Simulation summary

Sc_Ta defect at a depth of 3.7 Å in N-terminated ε-TaN(10-11) by r²SCAN+rVV10 on rescaled rev-vdW-DF2 geometries (remark: the same calculation in rev-vdW-DF2 missed its lab check on pure metals) -> Sc-for-Ta substitution energy vs. solid scandium and tantalum -1.27 eV
Y at an Ta site in a-Ta<sub>4</sub>N, mean across local environments, one per site by r2SCAN (remark: not checked against measurements; a learned potential made the glass) -> formation energy of the substitutional atom, bulk Y and Ta references 1.34 eV
Be on Zr's site in amorphous Ni50Zr50, mean over sites by RPBE on r²SCAN geometries (remark: not checked against measurements; a learned potential made the glass; only 2 sites gave a value) -> formation energy of the substitutional atom, bulk Be and Zr references 0.53 eV
Rh in place of one Cu atom 5.4 Å below the Cu(100) surface by rev-vdW-DF2 (remark: this method missed its lab check on pure metals) -> Rh-for-Cu substitution energy vs. solid rhodium and copper -0.01 eV
Bi at an Ta site in a-Ni<sub>50</sub>Ta<sub>50</sub>, mean across local environments, one per site by PBEsol on r²SCAN geometries (remark: not checked against measurements; a learned potential made the glass; only 2 sites gave a value) -> formation energy of the substitutional atom, bulk Bi and Ta references 1.35 eV
P at an Ir site in a-Ir<sub>45</sub>Ta<sub>55</sub>, mean across local environments, one per site by PBEsol on r²SCAN geometries (remark: not checked against measurements; a learned potential made the glass; only 2 sites gave a value) -> formation energy of the substitutional atom, bulk P and Ir references 0.06 eV
Zn substituted for one N atom 2.1 Å below the TiN(100) surface by r²SCAN+rVV10 on rescaled rev-vdW-DF2 geometries (remark: the same calculation in rev-vdW-DF2 missed its lab check on pure metals) -> defect formation energy of substitutional Zn at N site, referenced to elemental solid Zn and gaseous NH<sub>3</sub> minus 3/2 H<sub>2</sub> 6.53 eV, segregation energy E<sub>seg</sub> with respect to the same type of site at a depth of 4.3 Å (negative if this site is favoured) -0.19 eV
Pd in place of one Rh atom 0.8 Å below the Si-terminated MnP-type RhSi(011) surface, axes b < a < c by RPBE on rescaled rev-vdW-DF2 geometries (remark: the same calculation in rev-vdW-DF2 missed its lab check on pure metals) -> Pd-for-Rh substitution energy vs. solid palladium and rhodium 0.22 eV, segregation energy E<sub>seg</sub> with respect to the same type of site at a depth of 3.3 Å (negative if this site is favoured) -0.21 eV